Simulation summary

crystal & space group & theory & result \\
\hline
Th₂Ir₂Pt₄Ga & P-1 & r2SCAN & volume 18.7 Å³/atom \\
(110) WSi surface & P4/mmm & r2SCAN & work function φ 4.60 eV \\
CsNb₃Sb₃ & P-3m1 & r2SCAN+rVV10 & net spin moment 0.00 Bohr magnetons per atom \\
Li₃Ti₃V₅Co₈Si₈ & Pmm2 & TASK & calculated energy difference ΔE_g between the smallest direct and fundamental band gaps in TASK 0.27 eV \\
ordered Rb₀.₅Na₀.₅AlSi & Pmma & r2SCAN & heat of formation -0.12 eV atom⁻¹ \\
Y₆Zr₃NbSn₆ & P312 & r2SCAN & heat of formation -0.71 eV atom⁻¹ \\
ordered CaSe₀.₇₅S₀.₂₅ & Pm-3m & r2SCAN+rVV10 & heat of formation -2.36 eV atom⁻¹ \\
RbAgZrSeS₂ & Cmcm & r2SCAN+rVV10 & calculated minimum vertical gap between the valence and conduction bands 0.78 eV \\